Relaxed structures from a DFT study of these cases:
- B on Si's site with added H near the interface of pseudomorphic Si0.75Ge0.25 on Si(001)
- B on Si's site near the interface of pseudomorphic Si0.75Ge0.25 on Si(001)

They can include metastable forms and reference structures, such as a clean host or a free molecule. Learned potentials proposed many of the starting structures, and made any amorphous part.

A periodic cell (BGe30HSi209), relaxed in HSE06:
241
Lattice="12.174 0 0 0 12.174 0 0 0 32.9198" pbc="T T T"
Si 7.914 0.6 0.684
Si 11.564 1.856 0.69
Si 3.037 3.033 0.709
Si 6.679 4.289 0.686
Ge 10.343 5.475 0.713
Si 1.83 6.685 0.706
Si 5.469 7.928 0.704
Ge 9.12 9.136 0.712
Ge 0.63 10.309 0.689
Si 4.27 11.566 0.713
Ge 0.013 0.028 2.088
Si 3.659 1.217 2.08
Ge 7.31 2.446 2.082
Si 10.969 3.634 2.107
Si 2.405 4.852 2.06
Si 6.106 6.112 2.053
Si 9.751 7.311 2.12
Si 1.231 8.479 2.109
Si 4.856 9.741 2.087
Si 8.469 10.981 2.088
Ge 4.247 5.501 3.439
Si 7.91 6.714 3.437
Si 1.865 0.615 3.469
Si 5.468 1.8 3.463
Si 9.163 3.033 3.479
Si 0.601 4.28 3.462
Si 11.581 7.897 3.478
Si 3.039 9.14 3.467
Si 6.668 10.358 3.463
Ge 10.303 11.573 3.5
Si 6.088 0.009 4.843
Si 3.609 7.325 4.843
Si 7.293 8.521 4.791
Si 10.973 9.713 4.831
Si 2.468 10.98 4.827
Si 9.718 1.25 4.9
Ge 1.208 2.44 4.874
Ge 4.867 3.631 4.881
Ge 8.531 4.884 4.858
Si 0.002 6.082 4.861
Si 7.884 0.651 6.231
Si 1.82 6.69 6.228
Ge 5.478 7.889 6.211
Ge 9.132 9.085 6.207
Ge 0.619 10.376 6.226
Si 4.261 11.624 6.205
Si 11.531 1.833 6.278
Si 3.028 3.056 6.293
Si 6.705 4.259 6.27
Si 10.38 5.473 6.26
Si 3.656 1.232 7.627
Si 7.302 2.45 7.631
Si 10.955 3.659 7.647
Si 2.426 4.887 7.63
Si 6.077 6.057 7.635
Si 9.715 7.255 7.63
Si 1.205 8.505 7.587
Ge 4.88 9.795 7.606
Ge 8.538 10.983 7.62
Si 12.172 0.037 7.65
Si 1.833 0.639 8.996
Si 5.475 1.862 8.992
Si 9.123 3.047 9.008
Si 0.611 4.278 9.007
Si 4.257 5.451 8.998
Si 7.895 6.66 8.99
Ge 11.55 7.927 9.01
Ge 3.002 9.153 9.007
Si 6.709 10.364 9.012
Si 10.374 11.586 9.031
Ge 6.116 0.034 10.392
Si 9.727 1.224 10.372
Si 1.253 2.466 10.361
Si 4.861 3.651 10.393
Si 8.486 4.862 10.372
Si 0.023 6.087 10.392
Ge 3.656 7.278 10.417
Ge 7.304 8.514 10.399
Si 10.95 9.774 10.422
Si 2.371 10.996 10.383
Ge 11.587 1.812 11.743
Si 7.955 0.637 11.801
Si 3.039 3.058 11.771
Si 6.682 4.268 11.76
Ge 10.321 5.539 11.757
Si 1.805 6.685 11.799
Si 5.48 7.891 11.822
Si 9.134 9.174 11.793
Si 0.603 10.354 11.781
Ge 4.215 11.584 11.776
Si 7.314 2.464 13.131
Si 1.237 8.534 13.134
Si 3.596 1.241 13.164
Ge 10.951 3.672 13.179
Si 2.447 4.877 13.151
Si 6.097 6.074 13.167
Si 9.713 7.374 13.176
Ge 4.848 9.727 13.226
Si 8.531 10.98 13.171
Si 0 12.154 13.164
Si 1.81 0.569 14.534
Ge 5.468 1.833 14.53
Si 9.083 3.087 14.537
Si 0.646 4.276 14.52
Si 4.263 5.489 14.53
Si 7.909 6.719 14.534
Si 10.359 11.565 14.532
Ge 11.563 8.025 14.56
Si 2.966 9.151 14.604
Si 6.727 10.367 14.56
Ge 9.696 1.232 15.904
Ge 1.214 2.43 15.911
Si 4.867 3.688 15.924
Si 8.51 4.9 15.908
Ge 0.008 6.095 15.919
Si 3.676 7.319 15.902
Si 7.354 8.546 15.911
Si 6.042 12.144 15.931
Si 11.091 9.888 16.013
Si 2.242 10.939 15.995
B 0.521 10.607 17.093
Si 7.856 0.586 17.3
Si 11.551 1.805 17.306
Si 3.074 3.034 17.294
Si 6.698 4.274 17.277
Si 10.331 5.456 17.293
Si 1.892 6.647 17.28
Si 5.511 7.926 17.263
Si 9.199 9.165 17.263
Si 4.176 11.539 17.254
H 0.843 9.537 17.829
Si 0.038 12.05 18.491
Si 3.661 1.198 18.642
Si 7.296 2.437 18.639
Si 6.093 6.097 18.637
Si 9.738 7.307 18.623
Si 4.872 9.744 18.619
Si 8.517 10.944 18.648
Si 10.95 3.634 18.654
Si 2.455 4.837 18.671
Si 1.294 8.325 18.795
Si 1.797 0.572 19.939
Si 10.39 11.549 19.941
Si 5.48 1.819 20.003
Si 9.125 3.029 20.005
Si 0.606 4.243 20.006
Si 4.279 5.472 20.011
Si 7.918 6.699 19.999
Si 11.53 7.882 20.037
Si 3.095 9.14 20.041
Si 6.69 10.342 20
Si 9.762 1.188 21.333
Si 1.211 2.394 21.335
Si 4.875 3.64 21.368
Si 8.521 4.863 21.357
Si 0.005 6.057 21.383
Si 3.664 7.284 21.383
Si 7.302 8.518 21.362
Si 10.957 9.748 21.357
Si 2.43 10.971 21.361
Si 6.093 12.168 21.361
Si 7.933 0.591 22.706
Si 11.566 1.813 22.713
Si 3.035 3.023 22.704
Si 6.701 4.252 22.725
Si 10.341 5.463 22.73
Si 1.828 6.686 22.734
Si 5.488 7.905 22.735
Si 9.132 9.127 22.719
Si 0.611 10.341 22.721
Si 4.264 11.565 22.719
Si 3.653 1.213 24.081
Si 7.318 2.419 24.072
Si 10.959 3.636 24.082
Si 2.434 4.848 24.078
Si 6.091 6.074 24.089
Si 9.74 7.299 24.081
Si 1.217 8.517 24.086
Si 4.869 9.737 24.082
Si 8.526 10.95 24.084
Si 0.001 12.167 24.082
Si 1.827 0.605 25.442
Si 5.486 1.818 25.433
Si 9.133 3.031 25.444
Si 0.608 4.253 25.443
Si 4.26 5.465 25.439
Si 7.918 6.688 25.446
Si 11.564 7.907 25.445
Si 3.045 9.127 25.443
Si 6.696 10.342 25.442
Si 10.35 11.559 25.446
Si 9.742 1.211 26.81
Si 1.219 2.43 26.806
Si 4.875 3.641 26.799
Si 8.523 4.859 26.804
Si 0 6.08 26.804
Si 3.652 7.295 26.796
Si 7.307 8.516 26.802
Si 10.958 9.734 26.807
Si 2.436 10.954 26.803
Si 6.086 12.169 26.802
Si 7.91 0.604 28.165
Si 11.569 1.825 28.17
Si 3.049 3.04 28.162
Si 6.694 4.253 28.165
Si 10.347 5.469 28.165
Si 1.828 6.693 28.162
Si 5.478 7.904 28.156
Si 9.13 9.128 28.166
Si 0.612 10.345 28.164
Si 4.26 11.563 28.165
Si 3.654 1.217 29.529
Si 7.3 2.428 29.529
Si 10.958 3.65 29.535
Si 2.439 4.869 29.521
Si 6.08 6.08 29.522
Si 9.734 7.297 29.52
Si 1.222 8.521 29.524
Si 4.873 9.73 29.516
Si 8.521 10.956 29.528
Si 0.006 12.172 29.525
Si 1.829 0.608 30.891
Si 5.474 1.826 30.898
Si 9.125 3.037 30.889
Si 0.618 4.263 30.887
Si 4.256 5.479 30.894
Si 7.902 6.694 30.878
Si 11.564 7.906 30.872
Si 3.055 9.123 30.884
Si 6.69 10.347 30.883
Si 10.352 11.572 30.882
Si 8.494 4.865 32.234
Si 0.021 6.097 32.242
Si 7.274 8.514 32.238
Si 10.953 9.734 32.216
Si 2.476 10.959 32.237
Si 9.743 1.217 32.257
Si 1.221 2.437 32.252
Si 4.856 3.653 32.261
Si 3.65 7.303 32.263
Si 6.086 12.169 32.255

A periodic cell (BGe30HSi209, charge -1, net moment 1 μB), relaxed in HSE06:
241
Lattice="12.174 0 0 0 12.174 0 0 0 32.9198" pbc="T T T"
Si 7.915 0.6 0.683
Si 11.564 1.857 0.689
Si 3.037 3.034 0.708
Si 6.679 4.29 0.686
Ge 10.344 5.476 0.712
Si 1.831 6.686 0.706
Si 5.47 7.929 0.703
Ge 9.121 9.137 0.711
Ge 0.631 10.309 0.688
Si 4.271 11.567 0.712
Ge 0.013 0.027 2.088
Si 3.66 1.217 2.08
Ge 7.31 2.446 2.083
Si 10.97 3.633 2.108
Si 2.406 4.852 2.062
Si 6.107 6.112 2.054
Si 9.752 7.311 2.122
Si 1.232 8.479 2.11
Si 4.857 9.741 2.088
Si 8.47 10.981 2.089
Ge 4.249 5.498 3.442
Si 7.911 6.712 3.441
Si 1.866 0.612 3.471
Si 5.469 1.798 3.466
Si 9.164 3.031 3.482
Si 0.603 4.277 3.466
Si 11.582 7.894 3.481
Si 3.041 9.137 3.47
Si 6.669 10.355 3.466
Ge 10.305 11.57 3.502
Si 6.089 0.005 4.848
Si 3.61 7.321 4.849
Si 7.293 8.516 4.797
Si 10.973 9.708 4.835
Si 2.468 10.976 4.83
Si 9.719 1.246 4.904
Ge 1.211 2.435 4.879
Ge 4.869 3.627 4.887
Ge 8.533 4.88 4.863
Si 0.003 6.078 4.866
Si 7.886 0.644 6.237
Si 1.822 6.682 6.236
Ge 5.479 7.883 6.219
Ge 9.133 9.079 6.213
Ge 0.62 10.369 6.232
Si 4.262 11.618 6.211
Si 11.533 1.826 6.283
Si 3.031 3.049 6.301
Si 6.708 4.253 6.278
Si 10.382 5.466 6.267
Si 3.66 1.223 7.637
Si 7.305 2.442 7.64
Si 2.427 4.879 7.639
Si 6.077 6.049 7.645
Si 9.717 7.249 7.638
Si 1.207 8.498 7.595
Ge 4.88 9.788 7.616
Ge 8.539 10.977 7.629
Si -0.001 0.029 7.657
Si 10.959 3.651 7.654
Si 1.834 0.628 9.004
Si 5.481 1.849 9.004
Si 9.128 3.034 9.017
Si 0.613 4.266 9.019
Si 4.259 5.438 9.011
Si 7.897 6.652 8.999
Ge 11.552 7.918 9.021
Ge 3.002 9.143 9.018
Si 6.71 10.356 9.022
Si 10.377 11.576 9.041
Ge 6.123 0.023 10.411
Si 9.732 1.212 10.386
Si 1.252 2.449 10.374
Si 4.861 3.635 10.407
Si 8.492 4.85 10.378
Si 0.025 6.077 10.403
Ge 3.656 7.266 10.429
Ge 7.305 8.507 10.41
Si 10.952 9.766 10.435
Si 2.371 10.986 10.395
Si 7.967 0.619 11.823
Ge 11.592 1.79 11.764
Si 3.039 3.033 11.787
Si 6.69 4.253 11.765
Ge 10.322 5.529 11.77
Si 1.805 6.673 11.813
Si 5.481 7.882 11.833
Si 9.135 9.166 11.805
Si 0.605 10.342 11.797
Ge 4.216 11.573 11.79
Si 7.318 2.451 13.144
Si 3.586 1.216 13.192
Ge 10.955 3.66 13.189
Si 2.45 4.857 13.156
Si 6.105 6.059 13.167
Si 9.714 7.368 13.188
Si 1.239 8.521 13.151
Ge 4.844 9.715 13.241
Si 8.551 10.964 13.203
Si 0.007 12.135 13.194
Ge 5.469 1.817 14.541
Si 0.652 4.254 14.531
Si 4.274 5.466 14.521
Si 7.908 6.711 14.543
Si 1.817 0.516 14.583
Si 9.089 3.07 14.552
Ge 11.559 8.018 14.577
Si 2.967 9.136 14.627
Si 6.728 10.356 14.57
Si 10.387 11.519 14.582
Ge 9.71 1.212 15.918
Ge 1.215 2.407 15.922
Si 4.867 3.677 15.927
Si 8.513 4.89 15.915
Ge 0.008 6.08 15.918
Si 3.664 7.281 15.895
Si 7.344 8.536 15.924
Si 6.038 12.131 15.944
Si 11.143 9.854 16.092
Si 2.208 10.874 16.073
Si 7.858 0.577 17.305
Si 11.566 1.764 17.331
Si 3.063 3.062 17.3
Si 6.694 4.274 17.28
Si 10.331 5.453 17.299
Si 1.852 6.724 17.292
Si 5.486 7.931 17.267
Si 9.198 9.15 17.266
B 0.577 10.399 17.27
Si 4.168 11.532 17.264
H 2.591 8.661 17.481
Si 1.232 8.804 18.438
Si 0.056 11.982 18.495
Si 3.652 1.21 18.64
Si 7.295 2.436 18.639
Si 10.959 3.622 18.649
Si 6.09 6.105 18.635
Si 9.755 7.311 18.636
Si 4.851 9.748 18.645
Si 2.434 4.89 18.661
Si 8.526 10.938 18.652
Si 1.79 0.578 19.943
Si 11.622 7.945 19.925
Si 10.397 11.554 19.947
Si 5.473 1.828 20
Si 9.127 3.035 20.001
Si 0.604 4.264 20.003
Si 4.266 5.496 20.005
Si 7.922 6.706 19.993
Si 3.006 9.174 19.991
Si 6.691 10.346 19.994
Si 9.762 1.196 21.329
Si 1.21 2.411 21.325
Si 8.522 4.873 21.35
Si 0.012 6.12 21.323
Si 3.628 7.332 21.34
Si 10.967 9.735 21.328
Si 6.094 0.002 21.356
Si 4.869 3.659 21.356
Si 7.303 8.526 21.358
Si 2.44 10.986 21.366
Si 7.932 0.603 22.701
Si 11.567 1.828 22.705
Si 3.033 3.036 22.697
Si 6.698 4.264 22.714
Si 10.358 5.498 22.691
Si 1.823 6.702 22.711
Si 5.466 7.922 22.703
Si 9.142 9.133 22.703
Si 0.606 10.355 22.706
Si 4.267 11.58 22.721
Si 12.172 0.004 24.072
Si 3.656 1.228 24.077
Si 7.316 2.432 24.064
Si 10.961 3.664 24.057
Si 2.429 4.867 24.061
Si 6.081 6.094 24.067
Si 9.741 7.309 24.068
Si 1.216 8.531 24.07
Si 4.87 9.746 24.073
Si 8.529 10.956 24.072
Si 1.826 0.615 25.433
Si 5.487 1.831 25.43
Si 9.137 3.051 25.425
Si 0.608 4.266 25.43
Si 4.257 5.477 25.425
Si 7.912 6.7 25.427
Si 11.565 7.918 25.433
Si 3.043 9.136 25.432
Si 6.699 10.35 25.432
Si 10.349 11.571 25.438
Si 6.087 0.003 26.793
Si 9.741 1.226 26.797
Si 1.217 2.441 26.795
Si 4.873 3.655 26.791
Si 8.519 4.871 26.791
Si -0.001 6.091 26.795
Si 3.65 7.306 26.787
Si 7.308 8.524 26.793
Si 10.958 9.744 26.798
Si 2.436 10.963 26.794
Si 5.479 7.911 28.148
Si 7.911 0.614 28.156
Si 11.568 1.834 28.161
Si 3.048 3.048 28.154
Si 6.694 4.262 28.157
Si 10.345 5.478 28.155
Si 1.828 6.701 28.155
Si 9.131 9.135 28.159
Si 0.612 10.352 28.157
Si 4.261 11.57 28.158
Si 0.006 0.005 29.518
Si 3.653 1.224 29.522
Si 7.298 2.435 29.523
Si 10.956 3.657 29.527
Si 2.438 4.875 29.516
Si 6.08 6.087 29.517
Si 9.734 7.303 29.515
Si 1.222 8.527 29.519
Si 4.873 9.737 29.509
Si 8.522 10.964 29.521
Si 1.829 0.613 30.886
Si 5.474 1.83 30.894
Si 9.124 3.042 30.884
Si 0.617 4.268 30.882
Si 4.257 5.483 30.89
Si 7.903 6.699 30.875
Si 11.565 7.91 30.869
Si 3.056 9.127 30.88
Si 6.691 10.352 30.878
Si 10.352 11.576 30.877
Si 1.22 2.44 32.249
Si 8.494 4.869 32.232
Si 0.021 6.1 32.239
Si 7.274 8.518 32.235
Si 10.954 9.737 32.214
Si 2.476 10.963 32.233
Si 6.086 -0.001 32.252
Si 9.743 1.221 32.254
Si 4.856 3.656 32.258
Si 3.651 7.307 32.261

A periodic cell (BGe30HSi209, charge -1, net moment 1 μB), relaxed in HSE06:
241
Lattice="12.174 0 0 0 12.174 0 0 0 32.9198" pbc="T T T"
Si 7.915 0.6 0.682
Si 11.564 1.856 0.687
Si 3.037 3.033 0.706
Si 6.679 4.289 0.683
Ge 10.345 5.475 0.71
Si 1.831 6.685 0.704
Si 5.47 7.928 0.701
Ge 9.121 9.136 0.709
Ge 0.631 10.308 0.685
Si 4.27 11.566 0.71
Ge 0.013 0.027 2.086
Si 3.66 1.216 2.078
Ge 7.31 2.445 2.081
Si 10.97 3.633 2.105
Si 2.405 4.851 2.059
Si 6.107 6.111 2.051
Si 9.752 7.31 2.119
Si 1.232 8.478 2.107
Si 4.856 9.74 2.085
Si 8.469 10.98 2.087
Ge 4.249 5.497 3.44
Si 7.911 6.711 3.438
Si 1.866 0.612 3.469
Si 5.469 1.797 3.463
Si 9.164 3.03 3.48
Si 0.603 4.276 3.463
Si 11.582 7.894 3.479
Si 3.04 9.136 3.467
Si 6.668 10.354 3.463
Ge 10.304 11.57 3.5
Si 6.088 0.004 4.845
Si 3.61 7.32 4.846
Si 7.293 8.515 4.794
Si 10.973 9.708 4.833
Si 2.468 10.976 4.828
Si 9.718 1.246 4.902
Ge 1.21 2.435 4.877
Ge 4.869 3.626 4.884
Ge 8.533 4.88 4.86
Si 0.003 6.078 4.864
Si 7.885 0.643 6.233
Si 1.822 6.682 6.233
Ge 5.478 7.882 6.216
Ge 9.133 9.078 6.21
Ge 0.62 10.369 6.23
Si 4.261 11.617 6.208
Si 11.532 1.827 6.281
Si 3.031 3.048 6.298
Si 6.707 4.252 6.275
Si 10.382 5.465 6.264
Si 3.659 1.223 7.634
Si 7.303 2.441 7.636
Si 2.427 4.878 7.637
Si 6.076 6.048 7.642
Si 9.716 7.248 7.634
Si 1.207 8.497 7.593
Ge 4.88 9.788 7.612
Ge 8.539 10.977 7.625
Si -0.001 0.03 7.655
Si 10.957 3.651 7.653
Si 1.834 0.629 9.003
Si 5.48 1.851 9
Si 9.125 3.034 9.014
Si 0.613 4.266 9.017
Si 4.258 5.437 9.009
Si 7.896 6.651 8.995
Ge 11.552 7.917 9.017
Ge 3.002 9.143 9.015
Si 6.71 10.356 9.018
Si 10.377 11.576 9.038
Ge 6.123 0.024 10.405
Si 9.732 1.213 10.383
Si 1.253 2.451 10.375
Si 4.86 3.634 10.407
Si 8.486 4.848 10.375
Si 0.024 6.076 10.401
Ge 3.656 7.265 10.426
Ge 7.305 8.507 10.404
Si 10.953 9.764 10.43
Si 2.372 10.986 10.392
Si 7.965 0.621 11.817
Ge 11.591 1.792 11.762
Si 3.039 3.035 11.791
Si 6.685 4.256 11.768
Ge 10.319 5.521 11.762
Si 1.805 6.673 11.811
Si 5.482 7.883 11.828
Si 9.135 9.164 11.799
Si 0.606 10.34 11.793
Ge 4.218 11.575 11.784
Si 7.319 2.451 13.142
Si 1.238 8.52 13.15
Si 3.588 1.214 13.191
Ge 10.956 3.659 13.189
Si 2.447 4.861 13.162
Si 6.096 6.064 13.172
Si 9.709 7.358 13.175
Ge 4.848 9.719 13.232
Si 8.549 10.964 13.194
Si 0.005 12.133 13.188
Ge 5.47 1.823 14.539
Si 0.65 4.256 14.536
Si 4.262 5.486 14.536
Si 7.908 6.708 14.54
Si 1.814 0.512 14.578
Si 9.091 3.067 14.55
Ge 11.555 7.991 14.56
Si 2.973 9.143 14.616
Si 6.729 10.36 14.564
Si 10.385 11.511 14.572
Ge 9.717 1.204 15.913
Ge 1.227 2.405 15.918
Si 4.87 3.688 15.923
Si 8.52 4.889 15.913
Ge 0.032 6.082 15.929
Si 3.655 7.307 15.911
Si 7.342 8.536 15.916
Si 6.039 12.133 15.939
Si 11.128 9.822 16.059
Si 2.207 10.87 16.061
B 0.571 10.331 17.238
Si 7.864 0.575 17.303
Si 11.581 1.756 17.327
Si 3.067 3.085 17.299
Si 6.699 4.279 17.278
Si 10.344 5.447 17.294
Si 1.845 6.782 17.321
Si 5.49 7.941 17.264
Si 9.194 9.139 17.259
Si 4.163 11.547 17.264
Si 1.142 8.744 18.473
Si 0.041 11.931 18.451
Si 3.683 1.243 18.631
Si 7.308 2.438 18.634
Si 10.969 3.615 18.649
Si 2.432 4.916 18.646
Si 6.086 6.108 18.632
Si 9.749 7.302 18.636
Si 4.849 9.758 18.636
Si 8.527 10.93 18.645
H 1.885 11.46 18.817
Si 1.845 0.534 19.925
Si 11.605 7.952 19.934
Si 2.98 9.163 19.941
Si 5.493 1.84 20.003
Si 9.136 3.036 19.998
Si 0.612 4.271 19.995
Si 4.264 5.493 20
Si 7.916 6.703 19.991
Si 6.688 10.343 19.992
Si 10.4 11.543 19.952
Si 9.769 1.196 21.324
Si 1.205 2.425 21.328
Si 8.522 4.872 21.348
Si 0.009 6.12 21.32
Si 3.622 7.336 21.318
Si 10.96 9.73 21.342
Si 6.095 0.001 21.354
Si 4.872 3.663 21.356
Si 7.299 8.523 21.357
Si 2.453 10.954 21.375
Si 7.936 0.6 22.695
Si 11.569 1.827 22.705
Si 3.037 3.035 22.695
Si 6.699 4.265 22.714
Si 10.358 5.495 22.69
Si 1.826 6.701 22.702
Si 5.457 7.921 22.695
Si 9.133 9.132 22.709
Si 0.609 10.349 22.713
Si 4.272 11.571 22.726
Si 0.002 0.003 24.071
Si 3.656 1.225 24.073
Si 7.318 2.43 24.06
Si 10.961 3.662 24.055
Si 2.432 4.867 24.057
Si 6.078 6.096 24.063
Si 9.74 7.306 24.068
Si 1.216 8.523 24.072
Si 4.875 9.74 24.076
Si 8.528 10.956 24.073
Si 1.828 0.613 25.431
Si 5.487 1.829 25.425
Si 9.136 3.05 25.424
Si 0.61 4.264 25.425
Si 4.257 5.478 25.424
Si 7.91 6.699 25.425
Si 11.565 7.914 25.433
Si 3.043 9.133 25.431
Si 6.701 10.348 25.435
Si 10.352 11.571 25.436
Si 6.087 0.002 26.792
Si 9.742 1.225 26.794
Si 1.219 2.441 26.792
Si 4.874 3.654 26.787
Si 8.517 4.87 26.789
Si -0.001 6.087 26.794
Si 3.652 7.305 26.788
Si 7.31 8.522 26.794
Si 10.959 9.742 26.795
Si 2.437 10.961 26.792
Si 5.48 7.911 28.148
Si 7.912 0.613 28.153
Si 11.569 1.833 28.158
Si 3.049 3.047 28.151
Si 6.693 4.261 28.155
Si 10.344 5.476 28.152
Si 1.828 6.699 28.153
Si 9.133 9.134 28.158
Si 0.613 10.351 28.154
Si 4.261 11.569 28.156
Si 0.006 0.004 29.516
Si 3.653 1.223 29.52
Si 7.299 2.434 29.52
Si 10.956 3.656 29.525
Si 2.439 4.874 29.514
Si 6.08 6.086 29.515
Si 9.735 7.301 29.513
Si 1.223 8.526 29.516
Si 4.874 9.736 29.509
Si 8.522 10.963 29.519
Si 1.829 0.612 30.883
Si 5.474 1.829 30.891
Si 9.124 3.04 30.882
Si 0.617 4.266 30.88
Si 4.257 5.482 30.888
Si 7.903 6.698 30.873
Si 11.565 7.908 30.867
Si 3.056 9.126 30.878
Si 6.692 10.352 30.877
Si 10.353 11.576 30.875
Si 1.22 2.439 32.246
Si 8.494 4.868 32.23
Si 0.021 6.099 32.237
Si 7.275 8.517 32.233
Si 10.954 9.736 32.211
Si 2.476 10.962 32.231
Si 6.086 12.172 32.25
Si 9.743 1.22 32.252
Si 4.856 3.655 32.256
Si 3.651 7.306 32.259
